Computed values

TaSi2 [P3112], Sb substituting for Ta, 1 in 9 / OFR2 / N(E) within ~0.4 eV of EF 0.309 states/eV per atom
Pt3S2Se2Te2 [P3m1, no. 156] / r2SCAN+D3(BJ) / N(E) within ~0.4 eV of EF 0.304 states/eV per atom
FeCo5 [P-62m, no. 189], cobalt-site zinc (Zn_Co) (next to 10 Co and 2 Fe), 1 out of 30 / GGA-PBEsol / N(E) within ~0.4 eV of EF 1.210 states/eV per atom / near-EF spin polarization -33.12 % / max. atomic spin moment ms 2.424 Bohr magnetons
Ba7BiSb2O2 [I4/mmm, no. 139] / optPBE-vdW / N(E) within ~0.4 eV of EF 0.520 states/eV per atom
Sr3Au9Ag2 [C2/m], neutral Sr vacancy (16-fold site), 28-atom cell / HSE06 / N(E) within ~0.4 eV of EF 0.255 states/eV per atom
Cr4GeSe8 [R-3m] / r2SCAN+rVV10 / N(E) within ~0.4 eV of EF 0.429 states/eV per atom / near-EF spin polarization 58.82 % / max. atomic spin moment ms 3.060 Bohr magnetons
Ca2TaIr4Ga3 [C222] / BLYP / N(E) within ~0.4 eV of EF 0.492 states/eV per atom
HfAlC2 [P4/mmm, no. 123], aluminum-site tin (Sn_Al), 1 out of 8 / HSE06 / N(E) within ~0.4 eV of EF 0.429 states/eV per atom
In2Ga6N7Sb [Pm, no. 6] / SG4 / N(E) within ~0.4 eV of EF 0.101 states/eV per atom
AgGa2Se4 [P-42m], neutral O interstitial, 28-atom cell / vdW-DF3-opt2 / N(E) within ~0.4 eV of EF 0.305 states/eV per atom
Lu5Rh3 [P63/mcm], neutral Rh-on-Lu antisite (8-fold site), 32-atom cell / r2SCAN+SOC / N(E) within ~0.4 eV of EF 0.567 states/eV per atom
ScPt6In [P4/mmm, no. 123], indium-site aluminum (Al_In), 1 out of 4 / r²SCAN / N(E) within ~0.4 eV of EF 0.574 states/eV per atom
In2Al2N3P [Pm, no. 6], nitrogen-site arsenic (As_N) (site 1 of 3), 1 out of 12 / r²SCAN / N(E) within ~0.4 eV of EF 0.034 states/eV per atom
luzonite Cu3AsS4, copper-site nickel (Ni_Cu) (site 1 of 2), 1 out of 15 / r²SCAN / N(E) within ~0.4 eV of EF 0.286 states/eV per atom
Ca2RhPt3Si4 [P-4m2, no. 115], neutral calcium-on-platinum antisite defect (Ca_Pt) (4-fold site), simulation box of 40 atoms / HSEsol / N(E) within ~0.4 eV of EF 0.318 states/eV per atom
L12 AuCu3, copper-site iron (Fe_Cu), 1 out of 24 / GGA-PBEsol / N(E) within ~0.4 eV of EF 0.375 states/eV per atom / near-EF spin polarization -21.72 % / total spin magnetic moment of the cell 2.456 Bohr magnetons / max. atomic spin moment ms 2.783 Bohr magnetons
Sc5SiS5 [C2/m] / GGA-PBEsol / N(E) within ~0.4 eV of EF 0.210 states/eV per atom / GH 57.53 GPa / VRH-averaged elastic modulus E 140.6 GPa / Poisson's ratio (Hill) 0.222 / polycrystalline longitudinal elastic wave velocity vl 7.000 km/s / shear sound speed (polycrystalline) 4.186 km/s
BaMg2Ag4 [I4/mmm, no. 139] / HSE06 / N(E) within ~0.4 eV of EF 0.338 states/eV per atom
CaScPt2Ga2 [P-3m1, no. 164], scandium-site magnesium (Mg_Sc), 1 out of 6 / GGA-PBEsol / N(E) within ~0.4 eV of EF 0.562 states/eV per atom
La2Ir3AgSb4 [P-4m2, no. 115], iridium-site platinum (Pt_Ir) (4-fold site), 1 out of 12 / r2SCAN+SOC / N(E) within ~0.4 eV of EF 0.416 states/eV per atom
Mg4Ta3MnN8 [R-3m], neutral Mg vacancy (site 2 of 2), 32-atom cell / r²SCAN / N(E) within ~0.4 eV of EF 0.178 states/eV per atom / near-EF spin polarization 39.94 % / total spin magnetic moment of the cell 9.124 Bohr magnetons / max. atomic spin moment ms 3.949 Bohr magnetons
TaCo2 [Fd-3m, no. 227] / HSEsol (remark: doubtful: the cell isn't fully relaxed) / N(E) within ~0.4 eV of EF 0.779 states/eV per atom / near-EF spin polarization -13.10 % / max. atomic spin moment ms 2.112 Bohr magnetons
TaNb3Se8 [P-3m1, no. 164] / BEEF-vdW / N(E) within ~0.4 eV of EF 0.560 states/eV per atom / enthalpy of mixing ΔH_mix from the P-3m1 end members TaSe2 and NbSe2 -1.570 meV/atom
V3Mo2Ru [P4/mmm, no. 123], ruthenium-site nickel (Ni_Ru), 1 out of 4 / HSE06 / N(E) within ~0.4 eV of EF 0.574 states/eV per atom
Ti3Nb2VN6 [Pmm2], W substituting for Nb (site 1 of 2), 1 in 8 / GGA-PBEsol / N(E) within ~0.4 eV of EF 0.489 states/eV per atom / near-EF spin polarization 1.76 % / total spin magnetic moment of the cell 0.286 Bohr magnetons
MoCoNi2 [I4/mmm, no. 139], neutral cobalt-on-nickel antisite defect (Co_Ni), simulation box of 36 atoms / r2SCAN+rVV10 / N(E) within ~0.4 eV of EF 1.102 states/eV per atom
Hf5Ga2C3 [C2/m, no. 12], neutral gallium vacancy defect (Vac_Ga), simulation box of 30 atoms / r²SCAN / N(E) within ~0.4 eV of EF 0.319 states/eV per atom
Sc5Bi4Te [I4/m, no. 87], neutral interstitial oxygen (O_i), simulation box of 30 atoms / HISS / N(E) within ~0.4 eV of EF 0.155 states/eV per atom
MgCu2SbS4 [I-42m], Au substituting for Cu, 1 in 8 / r²SCAN (remark: doubtful: the average over energy may be far from the value at the Fermi level itself, and can even change the other way) / N(E) within ~0.4 eV of EF 0.305 states/eV per atom
Ag7Cu2 [C2/m, no. 12], neutral silver vacancy defect (Vac_Ag) (site 4 of 4), simulation box of 27 atoms / r2SCAN+SOC / N(E) within ~0.4 eV of EF 0.257 states/eV per atom
WPt6In [P4/mmm, no. 123], neutral platinum vacancy defect (Vac_Pt) (next to 4 In and 8 Pt), simulation box of 32 atoms / r2SCAN+SOC / N(E) within ~0.4 eV of EF 0.582 states/eV per atom
Pd3Au3Ga2 [P-62m], Zn substituting for Pd, 1 in 9 / r2SCAN+rVV10 / N(E) within ~0.4 eV of EF 0.352 states/eV per atom